Computed values

| crystal | space group | case | theory | result | expt. |
|---|---|---|---|---|---|
| ramsdellite TiO2 | Pnma | - | r2SCAN+rVV10 | D_calc 3.98 g/cc; energy relative to competing phases 63 meV atom⁻¹; cohesive energy 6.86 eV atom⁻¹ | density = 3.87 g/cm³ (TiO2-R (ramsdellite)); TiO2 (rutile, P42/mnm): cohesive energy = 458 kcal/mol |
| N2 Pd1 Ra1 | P2/m | - | r2SCAN meta-GGA | D_calc 7.01 g/cc; energy relative to competing phases 201 meV atom⁻¹; cohesive energy 4.00 eV atom⁻¹; electronic density of states at the Fermi level N(EF) 0.41 per eV per atom | - |
| F1 H1 Na1 Rb1 | P4/nmm | - | r2SCAN+rVV10 | E_form -1.6 eV atom⁻¹ | - |
| Cs1 K1 P3 | Fmmm | - | r2SCAN meta-GGA | calculated minimum direct energy gap 1.00 eV | - |
| O1 Sn1 | Pmn2₁ | - | HSE06 hybrid DFT | calculated minimum direct energy gap 2.77 eV | O1 Sn1 (P4/nmm): smallest direct gap = 2.5 eV |
| Cl1 In1 Se1 | R3m | - | a calculation of effective masses (r2SCAN on HSE06+D3's structure, without spin-orbit coupling) | hole effective mass in the lightest direction 0.71 m_e; separation ΔE between the top valence band and the next lower band at the hole band edge 0.00 eV; minimum interband spacing to the next-higher band over near-edge electron states 2.90 eV; minimum splitting between the top two valence bands near the VBM 0.00 eV | - |
| As2 Ba1 Cu4 | R-3m | - | r2SCAN+rVV10 | calculated bandgap energy 0.0 eV | - |
| ordered Hf₀.₅Zr₀.₅Tc | Fm-3m | - | r2SCAN meta-GGA | E_form -0.4 eV atom⁻¹ | - |
| As1 Au1 Mg1 | P4/nmm | - | r2SCAN with spin-orbit coupling | signed inversion gap at the r2SCAN level (positive if normal, negative if inverted) -1.59 eV | - |
| NiPdZn2 | P4/mmm | - | r2SCAN meta-GGA | intrinsic resistivity at 300 K 4 micro-ohm cm | - |
| Heusler YPd₂Sb | - | - | r2SCAN, for the best-conducting or the mean polarisation | lowest plasmon energy for the electric field along the most conductive direction or averaged over directions 12.71 eV | - |
| LuNiGa4 | Cmcm | wavelength: 633, thickness: 10 | DFT (PBEsol) | smallest principal plasma frequency ħω_p 3.61 eV; second-largest principal plasma energy ħω_p as a fraction of the largest 0.85; optical reflectivity at a wavelength of 633 nm 64 %; −ε′/ε″ (633 nm) 0.12; lightness in CIE L*a*b* colour space 84; a* value 0.00 | - |
| Ba2 Ge2 Se5 | Pnma | - | r2SCAN+rVV10, harmonic | maximum phonon frequency (r2SCAN) 308 cm⁻¹; largest imaginary phonon frequency (r2SCAN, given as negative, 0 if none) 0 cm⁻¹; lowest optical phonon frequency ω_opt(Γ) in r2SCAN (< 0 if imaginary) 34 cm⁻¹; mean vibration frequency of germanium atoms with the r²SCAN meta-GGA 169 cm⁻¹; RMS displacement of Ge along one axis at 0 K (r2SCAN) 0.0465 Å; germanium mean force constant ⟨F⟩ calculated with r2SCAN 159 N/m | - |
| Be1 Mg1 Pt2 | P4/mmm | - | r2SCAN meta-GGA | D_calc 13.07 g/cc; energy relative to competing phases 14 meV atom⁻¹; electronic density of states at the Fermi level N(EF) 0.21 per eV per atom | - |
| BaGa2SnSe6 | P1 | no spin | r2SCAN meta-GGA | volume per atom 29 Å^3/atom | - |
| orthorhombic Ti₃Sn | - | - | r2SCAN meta-GGA | volume per atom 18 Å^3/atom | - |